DFT results

Task: estimate the PET-OMat-S (machine-learned potential) result for CeCuZn [Imm2, orthorhombic].
Answer: E$_{form}$ -0.23 eV/atom

Q: What does PBEsol give for B2 ZnAu [Pm-3m]?
A: The E$_{form}$ is -0.24 eV/atom.
In experiments on it, the formation enthalpy is -46.1 kJ/mol (298 K).

Task: estimate the LAK result for PdAuSn$_8$ [C222, orthorhombic] (remark: doubtful: it includes the strain energy of another functional's geometry).
Answer: E$_{form}$ 0.11 eV/atom

Task: estimate the AM05 result for Pb$_2$SnTe$_4$ [Ama2, orthorhombic].
Answer: E$_{form}$ -0.22 eV/atom

Q: What does r2SCAN give for Si2As2O [Cmc21] (remark: doubtful: it includes the strain energy of another functional's geometry)?
A: The E$_{form}$ is -0.73 eV/atom.

Q: What does PBE give for GeSi4C [Imm2] (remark: doubtful: it includes the strain energy of another functional's geometry)?
A: The E$_{form}$ is 0.28 eV/atom.

Task: estimate the PBEsol result for CsKH$_2$ [R$\bar{3}$m, rhombohedral].
Answer: E$_{form}$ -0.19 eV/atom

Q: What does MACE-MPA-0 (machine-learned potential) give for CrS2 [I-42d] (remark: doubtful: it includes the strain energy of another functional's geometry)?
A: The E$_{form}$ is -0.35 eV/atom.

Task: estimate the PBE result for Sn$_6$S$_3$Se$_2$Te [P4/mmm, tetragonal].
Answer: E$_{form}$ -0.35 eV/atom

Q: What does r2SCAN give for Nb$_2$S$_5$ [I4/mmm, tetragonal]?
A: The E$_{form}$ is -0.62 eV/atom.

Task: estimate the r2SCAN+rVV10 result for MgHg2ZnO4 [Pmmm] (remark: doubtful: it includes the strain energy of another functional's geometry).
Answer: E$_{form}$ -1.08 eV/atom

Task: estimate the SCAN result for Pb$_2$ZrSnO$_6$ [R3m, rhombohedral] (remark: doubtful: it includes the strain energy of another functional's geometry).
Answer: E$_{form}$ -2.23 eV/atom